When the complex formed by B on the Ga site and Mg on the Ga site in hexagonal gallium nitride (charge 0, spin 1/2, about C1 symmetry, nucleus: Ga with 4 N at 1.88 to 1.95 Å, 1.94 Å from the atom with the most spin) is calculated with DD-PBE0 on HSE06 geometries (remark: the isotropic part lacks core polarization), the isotropic hf interaction constant a of ⁶⁹Ga is -91.0 MHz and the axial hyperfine coupling constant b of ⁶⁹Ga (with A∥ = a + 2b) is 1.06 MHz.

When C on the O site in beta-gallium oxide (space group C2/m, #12) (charge -1, spin 1/2, on the O site with 3 Ga at a mean 1.87 Å, about Cs symmetry, nucleus: Ga with 4 O at 1.84 to 1.85 Å, 3.36 Å from the atom with the most spin, mean of 2 alike) is calculated with DD-PBE0 on HSE06 geometries (remark: the isotropic part lacks core polarization), the isotropic hf interaction constant a of ⁶⁹Ga is -6.67 MHz and the axial hyperfine coupling constant b of ⁶⁹Ga (with A∥ = a + 2b) is 0.24 MHz.